Computed values

- SnVO4 (space group Cmmm), transition: either: HSE06 fit to orders mean-field T_C or T_N from J_ij fitted to HSE06 spin-configuration energies 38 K, Curie-Weiss temperature from HSE06 energy mapping 38 K, magnon band width W_mag (HSE06 fit to spin configurations) 46 meV